Calculated properties

According to HSE06 on r2SCAN geometries, an In atom (neighbours O at 2.10, 2.11, 2.19, 2.26, 2.32 and 2.51 Å; nearest metal Ga at 3.22 Å; 4.41 Å from the defect) at interstitial H (charge 0; as H on metal; nearest metals Zn at 1.7 Å, Zn at 1.8 Å, Ga at 2.9 Å, Zn at 3.4 Å and Zn at 3.5 Å) in amorphous InGaZnO4 cooled from the melt at 3 K/ps (remark: a learned potential made the glass; this method's Ga and In couplings were 30 to 70% too small in two measured radicals; the isotropic part lacks core polarization; this form is never the stable one in HSE06) has an isotropic ¹¹⁵In hyperfine coupling of -87.8 MHz, a principal ¹¹⁵In hyperfine value (smallest in size) of -82.7 MHz, a principal ¹¹⁵In hyperfine value (middle in size) of -89.8 MHz and a principal ¹¹⁵In hyperfine value (largest in size) of -91.0 MHz.